Calculated properties

Task: estimate the PBEsol result for trigonal yttrium scandium indium nitride YSc₂In₃N₆ in P3m1, no. 156 (+2% biaxial strain in the (0001) plane).
Answer: volume per atom 12.7 Å³ per atom

Task: estimate the PBEsol result for K4CdP2 in R-3m (-1.6% uniaxial strain along [11-20]).
Answer: strain energy 0.736 meV/atom and uniaxial stress (+ tensile, − compressive) -0.421 GPa

Q: What does PET-OMAD-S (machine-learned potential) give for monoclinic barium calcium antimonide BaCaSb₄ in Pm, no. 6?
A: The Hill-averaged shear modulus GH is 20.37 GPa and the modulus of elasticity (Hill average) is 51.46 GPa.

Task: estimate the GFN1-xTB (tight binding) result for rhombohedral Ge₃Si₁₁ in R3m, no. 160 (+1% uniaxial strain along [0001]).
Answer: electron band mass 0.36 mₑ